Computed values

| formula | space group | case | method | remark | maximum atom-resolved spin moment [Bohr magnetons] |
|---|---|---|---|---|---|
| Fr<sub>2</sub>CdSe<sub>2</sub> | Ibam | neutral interstitial H atom, supercell size: 30 atoms | v2-sregTM | doubtful: differences from other cells or methods may come from unequal k-meshes, smearings or other settings | 0.300 |